Simulation summary

Within PBE+U, Hf3TiO8 (I-42m) is found to have a volume of 11.2 Å³/atom.

In experiments on bulk GeBi2Te4 (R-3m), the band gap is 0.2 eV (0 K). A 2D sheet of GeBi2Te4 (R-3m) (2 layers) was studied in r2SCAN+rVV10, where its calculated smallest direct gap equals 0.945 eV.